r²SCAN run on AuGaO2 in R-3m finished: ε∞ (r2SCAN) = 7.34
r²SCAN run on LiMgAlF6 in P42nm finished: ε∞ (r2SCAN) = 1.96
r²SCAN run on BeSiN2 in P-4m2 finished: ε∞ (r2SCAN) = 4.28
r²SCAN run on germanium disulphide in Cmmm finished: ε∞ (r2SCAN) = 4.87